Calculated properties

Calculations on CdZn3O4 (I-42m, #121) with DFT (r2SCAN) yield a B_0 of 138 GPa.
With DFT (r2SCAN), we obtain for Sm2MgS4 (Fd-3m) a shear modulus G of 25 GPa and a Young's modulus E of 66 GPa.
Calculations on Y2Mn2O5 (P-4m2, #115) with r2SCAN+U yield a largest atomic magnetic moment of 4.02 Bohr magnetons, a saturation magnetization of 0.00 T and an energy by which FM order is favored over the best competing order of -90 meV per magnetic atom.
Calculations on HgBeO2 (P42/mmc, #131) with r2SCAN+rVV10 yield a calculated energy band gap of 1.1 eV.
With DFT (r2SCAN), we obtain for Sc2NiCu (P21/m) a shear modulus G of 31 GPa and a Young's modulus E of 85 GPa.
With DFT (r2SCAN), we obtain for CuCr5S8 (I-4m2, #119) a largest atomic magnetic moment of 3.03 Bohr magnetons, a saturation magnetization of 0.71 T, an abs(P(E_F)) of 100 % and an energy by which FM order is favored over the best competing order of 37 meV per magnetic atom.
Calculations on MgZn2Ga2P4 (Cm) (no spin) with r2SCAN+rVV10 yield a ΔE_f of -0.4 eV per atom.
With DFT (r2SCAN), we obtain for the (01-15) surface of AlSi3C3N (R3m, #160) (remark: may be polar) a surface formation energy of 3.4 J/m^2.